DFT results

Ag2AlAu in P4/nmm | r2SCAN | absorption cross section per unit volume of a small sphere in water from 400 to 700 nm: 17 μm²/μm³ | absorption cross section per unit volume of a small sphere in water from 700 to 1350 nm: 2.9 μm²/μm³
Au2CuAl in I-4m2 | r2SCAN | absorption cross section per unit volume of a small sphere in water from 400 to 700 nm: 18 μm²/μm³ | absorption cross section per unit volume of a small sphere in water from 700 to 1350 nm: 3.7 μm²/μm³